formula, space group, case, functional, result
InSb, P-6m2, -, rev-vdW-DF2, density of states within about 0.2 eV of the Fermi level 0.534 states/eV per atom; mean Fermi velocity 10.33 10⁵ m/s
intermetallic Nb2Ru5Al, "Pmmm, #47", -, MS-B86bl, density of states within about 0.2 eV of the Fermi level 0.853 states/eV per atom
Zr5WZn2, I4/mmm, -2% biaxial strain in the (110) plane, GGA-PBEsol, "density of states within about 0.2 eV of the Fermi level 1.064 states/eV per atom; energy relative to the unstrained cell 4.200 meV/atom; mean in-plane stress, positive in tension -1.842 GPa"
titanium zirconium tantalum selenide (TiZrTaSe6), "P3m1, #156", ε_biax = +3% in the (0001) plane, rev-vdW-DF2, density of states within about 0.2 eV of the Fermi level 0.410 states/eV per atom